DFT results

Crystal	Space group	Case	Functional	Remark	Result
hydroxylated monoclinic ZrO2(-111), with 4.5 bridging OH per nm²	-	C atom (in C6H18HfN3; bonded to 3 H and N; one of 6 alike) of the adsorbed product of the step O-H* + Hf(NMe2)4 → O-Hf(NMe2)3* + HNMe2, coverage 0.75 per nm²	HSE06 ΔSCF on r2SCAN+rVV10 geometries	not checked against measurements; the product may have lower forms	C 1s binding-energy shift relative to gas-phase Hf(NMe2)4 (C bonded to 3 H and N), averaged over 8 atoms of this kind -0.83 eV
amorphous In-Ga-O with In:Ga = 1:5	-	O atom (bonded to 1 In and 2 Ga at 1.85 to 2.17 Å), non-defective cell, melt-quench realization 5	r2SCAN with semicore states	such values missed their lab check; a learned potential made the glass	¹⁷O QCC (C_Q) 6.25 MHz
InGaZnO4 (R3m) with Br on 6.25% of the O sites (3.1×10²¹ cm⁻³)	-	crystal with Ga and Zn in separate layers, periodic array of neutral dopants, site beside 1 Ga and 3 Zn, at the undoped r2SCAN lattice, site symmetry 3m, no spin-orbit coupling	TASK on r2SCAN geometries	the same calculation in HSE06 missed its lab check; the structure may be peculiar to so small a cell; the mass is rough, as the band is strongly mixed	optical (conductivity) effective mass of electrons 0.710 m_e; bare plasma energy 2.44 eV
a-SiO2 with 4.1 OH/nm²	-	etch step (*O)SiF3 + HF(g) + NH3(g) → *OH + NH3(g) + SiF4(g) (HF breaking the last Si-O back bond, with NH3 as the proton's relay; once the site has reacted with 2 HF), Si site, starting bonds (Å): F 1.57, F 1.57, F 1.57, O 1.59, cell 1.45 nm²	ωB97M-V//r2SCAN+rVV10	not checked against measurements; one patch of a glass that a learned potential made; one site of one small amorphous model; the surface is metastable, as it has a lower form	E_des of both gaseous products 0.94 eV
cubic Al3Sc	No. 221	rhodium atoms randomly occupying aluminum lattice sites, defect-to-lattice-site ratio 2.9:100, corresponding to 4% of the aluminum positions	r2SCAN on PBEsol geometries	-	density of states at the Fermi level 0.33 states/(eV atom)
Si	-	Zn on a lattice site next to Cr in an interstitial position, charge -1, spin 5/2, about C3v symmetry, nucleus: Cr with 1 Zn at 2.48 Å and 9 Si at 2.51 to 2.78 Å, part of the defect and with the most spin	HSE06	-	net spin within the atom's Voronoi cell 3.941 electrons; Ns↑ − Ns↓ in the atom's PAW sphere 0.035 electrons; integrated p spin density inside the atomic PAW sphere 0.041 electrons; Nd↑ − Nd↓ in the atom's PAW sphere 3.681 electrons
SiH3N(CH3)2* → SiH2N(CH3)2* + H* on Ru/Si-terminated CsCl-type RuSi(110) with 12.3 F/nm² preadsorbed	-	slab area 0.97 × 10⁻¹⁴ cm² per cell	harmonic transition-state theory on optB88-vdW//rev-vdW-DF2	the same calculation in rev-vdW-DF2 missed its lab check on clean surfaces' barriers; the layer has a lower arrangement that the search missed; the surface itself rearranges; counts from the reactant's rearranged layer; may include a further rebuilding of the surface; any barrier to entering the layer is left out; may be too fast, as any rise to the separated fragments isn't counted	log10 of the reactive sticking coefficient at 300 °C, neglecting site blocking by the layer 0.0
a bilayer of α-In2Se3-type Al2Se3 (fourfold side down) in AbBcA CbBaC stacking	-	sites lettered from the bottom, anions in capitals	rev-vdW-DF2	not checked against measurements; rough, as the gap is nearly or fully closed	potential step (top vacuum minus bottom vacuum) -3295.7 mV; interlayer shear phonon frequency with the layers treated as rigid 13.3 cm^-1; LB mode frequency (rigid-layer approximation) 26.0 cm^-1
hydroxylated (0001) surface of α-Al2O3 with a bridging OH density of 15.3 nm⁻²	-	O atom (in C4H10AlO4; bonded to 2 O) of the adsorbed product of the step O-AlMe(OiPr)* + O3 → O-AlMe(OCMe2-OOOH)* (earlier: AlMe2(OiPr) monomer binds at O-H and loses Me as CH4), adsorbed at an areal density of 0.73/nm²	HSE06 ΔSCF on r2SCAN+rVV10 geometries	its lab check passed, but had no case like this; the product may have lower forms; less sure, as electrons probably drifted into a level that the hole pulls down	O 1s core ionization energy (relative to the vacuum level of the surface with no adsorbate, calibrated using one experimental peak) 539.06 eV; O 1s core-level shift with respect to the substrate line 4.90 eV
cubic diamond (C)	-	Be on a lattice site next to Mg on a lattice site, charge 0, spin 1, about C3v symmetry, nucleus: C with 4 C at 1.49 to 1.55 Å, 1.49 Å from the atom with the most spin, mean of 3 alike	r2SCAN on HSE06 geometries	-	net spin within the atom's Voronoi cell -0.004 electrons
CH3OH* dissociation to CH3O* and H* on Ir(211) with 1.6 preadsorbed methylcyclopentadienyl groups per nm²	-	slab area 1.82 × 10⁻¹⁴ cm² per cell	rev-vdW-DF2	not checked against measurements	energy of reaction with all species adsorbed separately -0.75 eV
gas-phase dissociation CoF(iPr-amd)⁻ → CoF + iPr-amd⁻	-	iPr-amd: N,N'-diisopropylacetamidinato	ωB97M-V//ωB97X-D3(BJ)	not checked against measurements; a ground state's spin is unsure; spin-contaminated	D(0 K) 2.87 eV
o-HfO2	No. 29	F-for-O substitution next to a F-for-O substitution, charge +1, spin 1/2, on the O site with 3 Hf at a mean 2.10 Å and the O site with 3 Hf at a mean 2.10 Å, about C1 symmetry, nucleus: F with 3 Hf at 2.14 to 2.31 Å, part of the defect, 2.31 Å from the atom with the most spin	HSE06	this charge is never the stable one; the electron may be partly the host's own	net spin within the atom's Voronoi cell 0.072 electrons; Ns↑ − Ns↓ in the atom's PAW sphere 0.002 electrons; integrated p spin density inside the atomic PAW sphere 0.012 electrons
GaN	-	Ga vacancy next to F in an interstitial position, μ_tot(q = -1) = 1 μB, μ_tot(q = -2) = 0 μB	r2SCAN	the spin is unsure; this method missed its lab check	(-/2-) level relative to the valence band maximum 1.50 eV; (-/2-) level's depth below the conduction band minimum 0.86 eV
product complex (PC) for the ligand exchange ReCl5(g) + SiH2Cl2(g) → ReHCl4(g) + SiHCl3(g)	-	spin triplet	r2SCAN-D4//ωB97X-D3(BJ)	not checked against measurements; strong spin-orbit coupling is left out	ΔH_298 with respect to the isolated reactants -30.2 kJ/mol
reaction Ni(tmeda)Cl2* → NiCl2* + tmeda* on Al/Ni-terminated NiAl(110) precovered with 21.9 Ni per nm²	-	1.64 nm² cell, tmeda: tetramethylethylenediamine	harmonic transition-state theory on rev-vdW-DF2	this method missed its lab check on clean surfaces' barriers; the path may rise further; only an estimate, as no saddle converged; may be too fast, as any rise to the separated fragments isn't counted	log10 of the probability of reaction per surface impingement from the gas at 300 °C 0.0
ZnInGaO4	R3m	P on O's site, ordered model, (3 Ga + 1 Zn)-coordinated O site, charge +1, P relaxed off the site, no free-carrier scattering, 1e20 defects/cm³	PBEsol (partly with r2SCAN force constants) + T-matrix and Boltzmann transport	the same calculation in r2SCAN missed its lab check on dopants that give free carriers; the defect's scattering is probably a little low; the real, disordered material conducts heat much less well	average inverse relaxation time for phonon-defect scattering at 0.5 THz (force-constant change ΔK only) 0.065 ns⁻¹; average inverse relaxation time for phonon-defect scattering at 1 THz (force-constant change ΔK only) 1.2 ns⁻¹
one N atom on free-standing graphene with a divacancy rebuilt as three pentagons and three heptagons	-	-	r2SCAN+rVV10	bonds of the sheet break open; only between two bound sites, not for getting free; leaving the opening costs more	zero-point-energy correction to the through-sheet barrier measured from the adsorption minimum -0.01 eV
HfO2/SiO2 on Si0.75Ge0.25(001) strained to Si	-	Si vacancy (charge -1; spin moment 1 μB; 7.3 Å into the Si0.75Ge0.25 from the Si0.75Ge0.25/SiO2 interface at the channel's upper face; nearest its centre are Ge at 2.0 Å, Ge at 2.0 Å and Si at 2.0 Å) in a stack	PBEsol on HSE06 geometries	atoms' shifts narrowly missed their lab check; one small model of the interface; the alloy is an ordered stand-in	defect-induced initial-state Ge 2p binding-energy shift for one atom 2.0 Å from the defect center (lower-valued of 2 site types at that distance) -0.62 eV; defect-induced chemical shift of the germanium 2p binding energy (initial state, one atom, higher-valued of 2 environments at 2.0 Å from the defect centre) -0.07 eV; defect-induced Si 2p BE shift in the initial-state approximation (one atom, 2.0 Å from the defect center) 0.24 eV; defect-induced Si 2p BE shift in the initial-state approximation (one atom, 2.2 Å from the defect center) -0.26 eV; defect-induced Ge 2p BE shift in the initial-state approximation (one atom, 3.5 Å from the defect center) -0.02 eV; defect-induced Ge 2p BE shift in the initial-state approximation (one atom, 3.6 Å from the defect center) -0.07 eV
bcc W Σ5 (310)[001] symmetrical tilt grain boundary with N impurity	-	areal solute density 1/0.79 nm⁻²	PBEsol	the same calculation in r2SCAN missed its lab check	segregation energy from interstitial solution in bulk tungsten to the energetically most favourable site (negative if bound) -2.38 eV
elementary step HCHO* → CH2* + O* on Mo(110) precovered with 2.3 cyclopentadienyl groups per nm²	-	slab area 1.75 × 10⁻¹⁴ cm² per cell	rev-vdW-DF2	this method missed its lab check on clean surfaces' barriers; the clean surface's cell may differ in width	change in transition-state energy from the clean surface, with both energies relative to the gas 0.07 eV
Si2Cl6 adsorbed on the hydroxylated bixbyite In2O3 (111) surface (3.4 bridging OH nm⁻²)	-	adsorbed without dissociation, 0.56/nm²	RPBE-D3//r2SCAN+rVV10	not checked against measurements; at best metastable, as a reacted form is lower in r2SCAN+rVV10; a bond of the surface opens	adsorption energy (negative if bound) -1.44 eV
Ga2O3 in the amorphous phase	-	O atom (bonded to 3 Ga; 3.17 Å from the defect) at an O vacancy holding one H (charge -1; as H on metal; the missing O was bonded to 3 Ga; nearest metals Ga at 1.5 Å, Ga at 1.8 Å, Ga at 2.2 Å, Ga at 3.3 Å and Ga at 3.4 Å)	HSE06 on r2SCAN geometries	such values missed their lab check; a learned potential made the glass; metals trap two of the electrons	¹⁷O QCC (C_Q) 5.89 MHz
amorphous 1:4:1 indium-gallium-zinc oxide	-	O atom (bonded to 3 Ga and 1 Zn; 3.12 Å from the defect) at an O vacancy holding one H (charge +1; as H on metal; the missing O was bonded to 1 In, 2 Ga and 1 Zn; nearest metals Ga at 1.8 Å, Zn at 2.1 Å, Ga at 2.3 Å, In at 2.4 Å and Ga at 3.5 Å)	r2SCAN	not checked against measurements; a learned potential made the glass; without the cell's charged background, about 0.2 eV higher per unit of positive charge; with the core hole its sign may differ	initial-state oxygen 1s core-electron binding energy minus its mean value in the film without defects 0.02 eV; initial-state oxygen 1s core-electron binding energy minus that of the same atom without the defect 0.17 eV
zinc-blende ZnS(110), with one H2S for each top Zn, a third of them split into SH and H	-	recoil ejection of H2S from the surface, single trajectory, recoil energy 0.8605 eV, whole H2S group kicked along the outward surface normal, 1 S–Zn bond to the surface, group's S atom 0.76 Å below the topmost atom, 1.22 nm² cell, 0 K	r2SCAN molecular dynamics	-	highest force resisting detachment of H2S from the surface 0.56 eV/Å; height gain of the H2S at peak restoring force 0.610 Å; ejection angle from the surface normal as the H2S clears the surface 16 degrees; lateral center-of-mass kinetic energy of H2S upon detachment from the surface 0.01 eV; kinetic energy of H2S in its center-of-mass frame as it clears the surface 0.00 eV; kinetic energy of the substrate when the H2S group clears the surface 0.06 eV
a shorted capacitor of polar (Pca21) Hf0.5Zr0.5O2 (001) between O-ended RuO2(100) electrodes	-	8 cation planes thick, ordered alloy, rutile RuO2 strained to fit the film, abrupt single-domain model, polarization counted from cubic fluorite, with 1/2 H added for each outermost cation at its top interface	TASK on r2SCAN+rVV10 geometries	not checked against measurements; an electrode reconstructed; sensitive to spin	shift in the average of the top and bottom electron barriers on switching the polarization from down to up 0.39 eV
zircon-type HfSiO4	-	Mn in an interstitial position, at the energy minimum of the migration path	r2SCAN	not checked against measurements	relaxation volume (charge state +3, electron reservoir at the VBM) 11.3 Å³; trace of the relaxation volume tensor for q = +3, EF at the CBM 23.3 Å³
reaction Ru(CH3)Cp(CO)2* → RuCp(CO)2* + CH3* on Ru(0001) precovered with 7.5 CO per nm²	-	slab area 1.59 × 10⁻¹⁴ cm² per cell	harmonic transition-state theory on optB88-vdW//rev-vdW-DF2	the same calculation in rev-vdW-DF2 missed its lab check on clean surfaces' barriers; may be too fast, as any rise to the separated fragments isn't counted	log10 k_fwd (s⁻¹) at 200 °C 8.7; log10 k_fwd (s⁻¹) at 300 °C 9.4; log10 k_fwd (s⁻¹) at 400 °C 10.0; log10 of the reactive sticking coefficient at 300 °C, neglecting site blocking by the layer 0.0
hexagonal Ti	No. 194	isolated [10-10] wire in vacuum, 0.78 nm in diameter,, 14 atoms/cell	r2SCAN	partly reconstructed from the ideal cut; a lower magnetic state may have been missed; magnetic here, unlike the bulk, perhaps spuriously; functionals differ widely on its moments	maximum magnetic moment per atomic site 0.68 μB; lowest site magnetic moment (largest moment taken as positive) -0.54 μB; summed site magnetic moments Σm_i per 14-atom cell 1.13 μB
inward hopping of N atoms at the stepped (211) facet of Rh	-	N coverage 1.4 atoms/nm², from the most stable surface site to the most stable subsurface site up to 2.15 Å deep	r2SCAN+rVV10 on rescaled rev-vdW-DF2 geometries	the same calculation in rev-vdW-DF2 missed its lab check; the slab may have a lower magnetic state	Ea (overall, without ZPE) 1.58 eV
Nb(110) with 0.8 F per nm² on its terrace	-	etch step *NbF4 + *F → NbF5(g) (the Nb is an adatom, and takes F from the terrace), 1.23 nm² cell	r2SCAN+rVV10	not checked against measurements; a higher saddle may lie on the way	E_act 0.72 eV
4H-SiC	-	S-for-C substitution next to N in an interstitial position, 4H polytype, charge 0, spin 1/2, on the hexagonal site of C, about C1 symmetry, nucleus: C with 4 Si at 1.84 to 1.88 Å, 1.84 Å from the atom with the most spin	HSE06	this charge is never the stable one	A(¹³C) principal value (smallest in magnitude) 38.7 MHz; A(¹³C) principal value (second largest in magnitude) 38.9 MHz; largest-magnitude principal value of the ¹³C hyperfine tensor 45.3 MHz; core spin-polarisation contribution to the ¹³C Fermi contact term -0.50 MHz